r²SCAN predicts that a (100)-oriented surface of TlFeSe₂ [C2/m] (10.3 Å thick film) (remark: not the ground state; doubtful) has a work function of 4.08 eV.

PET-OMAD-S (machine-learned potential) predicts that AuCuGe4P4 [P2/c] has a maximum zone-centre vibrational frequency of the computational cell of 378.3 1/cm.

r²SCAN gives Ba₆CaMg [I4/mmm] (remark: doubtful: it relaxed to a cell whose proportions differ from the given one's by over 8%) a K_0 of 9 GPa.

HISS predicts that the (110) surface of NbPt2 [I4/mmm] (7.2 Å film) has a calculated E_g of 0.00 eV.